| crystal | method | remark | segregation energy of the defect from the IrAl lattice interior (negative = trapped at the boundary) [eV] |
|---|---|---|---|
| transport of a substitutional Cl atom with an accompanying vacancy on the Al sublattice along the Σ3 (111)[1-10] symmetric tilt grain boundary of CsCl-prototype IrAl | PBEsol | not checked against measurements | 0.08 |